Computed values

Q: What does r2SCAN give for tetragonal SnO<sub>2</sub> (P4<sub>2</sub>/mnm, tetragonal) (rutile-type structure, in shear on (001) along [010], other stresses relaxed)?
A: The distance between the Sn-O neighbours that the load stretches most (at 17.5% shear strain) is 2.155 Å, the distance between the Sn-O neighbours that the load stretches most (at 21% shear strain) is 2.174 Å, the distance between the Sn-O neighbours that the load stretches most (at 24.5% shear strain) is 2.192 Å, the distance between the Sn-O neighbours that the load stretches most (at 28% shear strain) is 2.208 Å, the distance between the Sn-O neighbours that the load stretches most (at 31.5% shear strain) is 2.222 Å and the distance between the Sn-O neighbours that the load stretches most (at 35% shear strain) is 2.217 Å.